Simulation summary

formula  system  method  remark  ε(+1/0) − E_VBM of bixbyite In2O3 [eV]  ε(+1/-1) − E_VBM of bixbyite In2O3 [eV]
near-interfacial H_i defect in a heterostructure of a-Al2O3 on bixbyite In2O3(001)  2.6 Å into the bixbyite In2O3 from interface 2, bonded to 1 O at charge +1, bonded to 1 In at charge -1  HISS  one site in one model; one charge is only metastable; the same calculation in HSE06 missed its lab check  6.10  4.38